DFT results

Task: estimate the DFT (LDA) result for NbReS4 (space group P-6m2).
Answer: total magnetic moment per atom 0.00 μ_B/atom

Task: estimate the LDA (VWN) result for Co3Fe (space group Pm-3m).
Answer: total magnetic moment per atom 1.82 μ_B/atom